Calculated properties

Task: estimate the PET-OMAD-S (machine-learned potential) result for orthorhombic SrMgSn₂Se₄ (Cmmm).
Answer: polycrystalline shear modulus in the Voigt-Reuss-Hill approximation 25.53 GPa, VRH Young's modulus 65.77 GPa, Poisson's ratio (Hill) 0.288, polycrystalline longitudinal elastic wave velocity vl 3.986 km/s, polycrystalline transverse sound velocity 2.174 km/s and θD^el 245.1 K

Task: estimate the MACE-MPA-0 (machine-learned potential) result for tetragonal KV₂S₂O (P4/mmm).
Answer: polycrystalline shear modulus in the Voigt-Reuss-Hill approximation 14.51 GPa, VRH Young's modulus 39.44 GPa, ω_max(Γ) of the simulation cell 456.5 1/cm and Poisson's ratio (Hill) 0.359

Q: What does rev-vdW-DF2 give for rhombohedral SnS₂ (R-3m)?
A: The polycrystalline shear modulus in the Voigt-Reuss-Hill approximation is 21.49 GPa, the VRH Young's modulus is 53.22 GPa, the C11 is 121.0 GPa, the C12 is 31.47 GPa and the C13 is 12.76 GPa.

Task: estimate the MACE-MPA-0 (machine-learned potential) result for Ti3Ni2Cu (P-3m1).
Answer: polycrystalline shear modulus in the Voigt-Reuss-Hill approximation 19.48 GPa, VRH Young's modulus 55.77 GPa, C11 174.0 GPa, C12 141.2 GPa, C13 99.81 GPa and C33 193.5 GPa

Task: estimate the PET-OMat-S (machine-learned potential) result for cubic TiNb₄Mo (F-43m).
Answer: polycrystalline shear modulus in the Voigt-Reuss-Hill approximation 38.71 GPa, VRH Young's modulus 107.8 GPa, C11 205.3 GPa, C12 149.3 GPa, C44 48.12 GPa and Poisson's ratio (Hill) 0.393

Task: estimate the PBEsol result for orthorhombic PbAl₂ZrO₆ (Amm2).
Answer: polycrystalline shear modulus in the Voigt-Reuss-Hill approximation 77.88 GPa, VRH Young's modulus 199.7 GPa, median photon energy of the optical transitions 7.316 eV, Poisson's ratio (Hill) 0.282 and polycrystalline longitudinal elastic wave velocity vl 6.206 km/s

Q: What does PET-OMat-S+D3(BJ) (machine-learned potential) give for CSe2 (Pa-3)?
A: The polycrystalline shear modulus in the Voigt-Reuss-Hill approximation is 1.86 GPa, the VRH Young's modulus is 5.20 GPa, the C11 is 10.58 GPa, the C12 is 7.75 GPa, the C44 is 2.23 GPa and the Poisson's ratio (Hill) is 0.400.

Task: estimate the PET-MAD-S 1.6+D3(BJ) (machine-learned potential) result for monoclinic In₃AlP₂Sb₂ (Cm).
Answer: polycrystalline shear modulus in the Voigt-Reuss-Hill approximation 27.30 GPa, VRH Young's modulus 70.56 GPa, Poisson's ratio (Hill) 0.292, Vickers hardness (empirical model) 4.122 GPa, polycrystalline longitudinal elastic wave velocity vl 4.313 km/s and polycrystalline transverse sound velocity 2.336 km/s

Q: What does r²SCAN give for La3Ag3Si2Ge (P-62m)?
A: The polycrystalline shear modulus in the Voigt-Reuss-Hill approximation is 37.30 GPa, the VRH Young's modulus is 95.72 GPa, the C11 is 105.9 GPa, the C12 is 45.71 GPa, the C13 is 58.52 GPa and the C33 is 134.2 GPa.

Task: estimate the PET-OMat-S (machine-learned potential) result for cubic TiTa₄Mo (F-43m).
Answer: polycrystalline shear modulus in the Voigt-Reuss-Hill approximation 57.19 GPa, VRH Young's modulus 154.4 GPa, C11 235.4 GPa, C12 139.0 GPa, C44 64.11 GPa and Poisson's ratio (Hill) 0.350

Q: What does SevenNet-l3i5 (machine-learned potential) give for Ta2RuCo (P4/mmm)?
A: The polycrystalline shear modulus in the Voigt-Reuss-Hill approximation is 25.46 GPa, the VRH Young's modulus is 73.91 GPa, the Poisson's ratio (Hill) is 0.451, the polycrystalline longitudinal elastic wave velocity vl is 4.476 km/s, the polycrystalline transverse sound velocity is 1.332 km/s and the θD^el is 182.9 K.

Task: estimate the SevenNet-0 (machine-learned potential) result for rhombohedral Zr₆CSn (R-3).
Answer: polycrystalline shear modulus in the Voigt-Reuss-Hill approximation 16.25 GPa, VRH Young's modulus 45.93 GPa, C11 115.5 GPa, C12 78.65 GPa, C13 73.04 GPa and C33 114.4 GPa

Q: What does r²SCAN give for orthorhombic OsGa₂ (Fddd)?
A: The polycrystalline shear modulus in the Voigt-Reuss-Hill approximation is 107.8 GPa, the VRH Young's modulus is 274.9 GPa, the Poisson's ratio (Hill) is 0.275, the polycrystalline longitudinal elastic wave velocity vl is 5.186 km/s and the polycrystalline transverse sound velocity is 2.890 km/s.

Task: estimate the PET-OMAD-S (machine-learned potential) result for orthorhombic CdZn₄S₃Te₂ (Imm2).
Answer: polycrystalline shear modulus in the Voigt-Reuss-Hill approximation 24.06 GPa, VRH Young's modulus 63.67 GPa, Poisson's ratio (Hill) 0.323, polycrystalline longitudinal elastic wave velocity vl 4.246 km/s, polycrystalline transverse sound velocity 2.170 km/s and θD^el 252.4 K

Task: estimate the SevenNet-0 (machine-learned potential) result for monoclinic In₃NAsSb (Cm) (Cm order with 67% unlike pairs).
Answer: polycrystalline shear modulus in the Voigt-Reuss-Hill approximation 9.08 GPa, VRH Young's modulus 25.64 GPa, ω_max(Γ) of the simulation cell 455.6 1/cm, total energy minus that of the Cm configuration in which 33% of pairs are unlike -57.08 meV/atom, Poisson's ratio (Hill) 0.412 and polycrystalline longitudinal elastic wave velocity vl 3.233 km/s

Task: estimate the PET-OMat-S (machine-learned potential) result for orthorhombic Zr₃SiP (Cmcm).
Answer: polycrystalline shear modulus in the Voigt-Reuss-Hill approximation 36.76 GPa, VRH Young's modulus 99.22 GPa, Poisson's ratio (Hill) 0.350, polycrystalline longitudinal elastic wave velocity vl 5.345 km/s, polycrystalline transverse sound velocity 2.569 km/s and θD^el 317.6 K